Calculated properties

When SrBi$_{2}$O$_{6}$ [P-31m] is calculated with GGA-PBE, the magnetic moment per atom is 0.0 μB per atom.
We ran r2SCANh on delafossite CuTaN$_{2}$ and found that its magnetic moment per atom is 0.0 μB per atom.
When CrMo$_{2}$O$_{6}$ [P2$_{1}$/c] is calculated with GGA-PBE, the magnetic moment per atom is 0.3 μB per atom.
We ran r²SCAN on BaPbUO$_{6}$ [P4/nmm] and found that its magnetic moment per atom is 0.0 μB per atom.
When ordered Na$_{0.5}$Li$_{0.5}$Ba [Pm-3m] is calculated with r²SCAN, the magnetic moment per atom is 0.0 μB per atom.
We ran r²SCAN on PrMg$_{3}$Zn$_{4}$ [Im-3m] (remark: 4f moments left out) and found that its magnetic moment per atom is 0.0 μB per atom.
When RbPd$_{2}$S$_{2}$ [P-6m2] is calculated with HSEsol, the magnetic moment per atom is 0.0 μB per atom.
When La$_{3}$ZrSb$_{5}$ [P6$_{3}$/mcm] is calculated with DFT-LDA, the magnetic moment per atom is 0.0 μB per atom.
We ran r²SCAN on Fe$_{3}$BeSi$_{3}$ [I4mm] and found that its magnetic moment per atom is 0.0 μB per atom.
When BaCd$_{2}$As$_{2}$ [Pnma] is calculated with GGA-PBE, the magnetic moment per atom is 0.0 μB per atom.
When RaGa$_{2}$Te$_{4}$ [I-4] is calculated with r2SCAN+rVV10, the magnetic moment per atom is 0.0 μB per atom.
When K2ZnSnSe4 [I-42m] is calculated with r2SCAN+rVV10, the magnetic moment per atom is 0.0 μB per atom.